Calculated properties

β-Si3N4 (P63/m), vacancy of Si, charge 0, spin 1, about Cs symmetry, nucleus: N with 1 N at 1.50 Å and 2 Si at 1.73 to 1.77 Å, part of the defect, 3.86 Å from the atom with the most spin
functional: r²SCAN on HSE06 geometries
quadrupolar coupling constant CQ for nitrogen-14: 6.98 MHz
Voronoi spin population of the atom: -0.001 electrons